monoclinic ordered Bi2AsSe0.5S1.5 (space group Cm) | SevenNet-l3i5 (machine-learned potential) | G_H: 9.69 GPa | Young's modulus (Voigt–Reuss–Hill average): 24.60 GPa | maximum phonon frequency at Γ (simulation cell): 244.1 cm-1 | energy relative to the composition-weighted average of Bi2AsS2 and Bi2AsSe2 in their C2/m forms: 2.460 meV atom⁻¹ | isotropic Poisson ratio (VRH): 0.269 | v_L (polycrystal): 2.103 km s⁻¹
rhombohedral Ga3BP4 (space group R3m) | GFN1-xTB (tight binding) | G_H: 40.21 GPa | Young's modulus (Voigt–Reuss–Hill average): 103.8 GPa | c11: 132.3 GPa | c12: 62.44 GPa | c13: 46.20 GPa | c33: 174.2 GPa
triclinic Bi3SbGe2O10 (space group P1) | MACE-MPA-0 (machine-learned potential) | G_H: 37.34 GPa | Young's modulus (Voigt–Reuss–Hill average): 88.79 GPa | maximum phonon frequency at Γ (simulation cell): 756.7 cm-1 | energy relative to the composition-weighted average of Bi2GeO5 and Sb2GeO5 in their Cmc21 forms: -4.666 meV atom⁻¹ | isotropic Poisson ratio (VRH): 0.189 | v_L (polycrystal): 3.694 km s⁻¹
Cs2SrCdCl6 (space group Fm-3m) | PET-MAD-S 1.6+D3(BJ) (machine-learned potential) | G_H: 13.29 GPa | Young's modulus (Voigt–Reuss–Hill average): 34.63 GPa | c11: 57.66 GPa | c12: 15.10 GPa | c44: 9.60 GPa | isotropic Poisson ratio (VRH): 0.303
tetragonal MoPt3 (space group P4/mmm) | PET-OMAD-S (machine-learned potential) | G_H: 102.9 GPa | Young's modulus (Voigt–Reuss–Hill average): 274.0 GPa | c11: 456.9 GPa | c12: 147.8 GPa | c13: 205.5 GPa | c33: 400.7 GPa
monoclinic Li2LaInTe4 (space group P2/m) | PET-MAD-S 1.6 (machine-learned potential) | G_H: 18.47 GPa | Young's modulus (Voigt–Reuss–Hill average): 46.62 GPa | isotropic Poisson ratio (VRH): 0.262 | v_L (polycrystal): 3.233 km s⁻¹ | polycrystalline transverse sound velocity: 1.836 km s⁻¹ | Debye temperature Θ_D from the average sound velocity: 196.7 K
monoclinic InAl2P2Sb (space group Cm) | DFT-r2SCAN | G_H: 39.08 GPa | Young's modulus (Voigt–Reuss–Hill average): 98.90 GPa | isotropic Poisson ratio (VRH): 0.265 | hardness (Vickers, empirical estimate): 5.901 GPa | v_L (polycrystal): 5.579 km s⁻¹
rhombohedral ordered Ta1.5Nb0.5V3Al (space group R3m) | PET-OMat-S (machine-learned potential) | G_H: 64.35 GPa | Young's modulus (Voigt–Reuss–Hill average): 171.5 GPa | maximum phonon frequency at Γ (simulation cell): 451.8 cm-1 | energy relative to the composition-weighted average of Nb2V3Al and Ta2V3Al in their R-3m forms: -0.670 meV atom⁻¹ | isotropic Poisson ratio (VRH): 0.333 | v_L (polycrystal): 5.339 km s⁻¹
triclinic K3LuBrCl5 (space group P1) | PET-MAD-S 1.6 (machine-learned potential) | G_H: 6.28 GPa | Young's modulus (Voigt–Reuss–Hill average): 16.46 GPa | isotropic Poisson ratio (VRH): 0.311 | v_L (polycrystal): 2.861 km s⁻¹ | polycrystalline transverse sound velocity: 1.498 km s⁻¹ | Debye temperature Θ_D from the average sound velocity: 156.1 K
monoclinic GaB3P4 (space group Cm) | DFT-PBEsol | G_H: 110.7 GPa | Young's modulus (Voigt–Reuss–Hill average): 261.6 GPa | maximum phonon frequency at Γ (simulation cell): 740.8 cm-1 | energy relative to the composition-weighted average of BP and GaP in their P63mc forms: 202.5 meV atom⁻¹ | isotropic Poisson ratio (VRH): 0.181 | hardness (Vickers, empirical estimate): 16.72 GPa
In2GaSb3 (space group P3m1) | DFT-PBEsol | G_H: 21.69 GPa | Young's modulus (Voigt–Reuss–Hill average): 55.99 GPa | c11: 76.57 GPa | c12: 30.30 GPa | c13: 26.48 GPa | c33: 81.46 GPa
Y2PtTe (space group R-3m) | SevenNet-0 (machine-learned potential) | G_H: 24.52 GPa | Young's modulus (Voigt–Reuss–Hill average): 65.67 GPa | c11: 93.24 GPa | c12: 46.83 GPa | c13: 57.59 GPa | c33: 107.6 GPa
trigonal PdAuCuSn2 (space group P3m1) | PET-OMat-S (machine-learned potential) | G_H: 17.48 GPa | Young's modulus (Voigt–Reuss–Hill average): 49.19 GPa | c11: 115.9 GPa | c12: 92.16 GPa | c13: 51.60 GPa | c33: 170.5 GPa
tetragonal Ca3MgCu2 (space group P4/mmm) | PET-OMat-S (machine-learned potential) | G_H: 15.52 GPa | Young's modulus (Voigt–Reuss–Hill average): 39.83 GPa | c11: 50.36 GPa | c12: 21.21 GPa | c13: 23.34 GPa | c33: 40.30 GPa
tetragonal Cd4GeS5 (space group I4/mmm) | DFT-PBEsol (remark: doubtful: differences from other cells or methods may come from unequal k-meshes, smearings or other settings) | G_H: 38.54 GPa | Young's modulus (Voigt–Reuss–Hill average): 99.90 GPa | c11: 129.9 GPa | c12: 66.25 GPa | c13: 48.65 GPa | c33: 148.3 GPa
triclinic BaCu2GeS3Se (space group P1) | DFT-PBEsol | G_H: 20.15 GPa | Young's modulus (Voigt–Reuss–Hill average): 52.90 GPa | isotropic Poisson ratio (VRH): 0.313 | v_L (polycrystal): 3.929 km s⁻¹ | polycrystalline transverse sound velocity: 2.051 km s⁻¹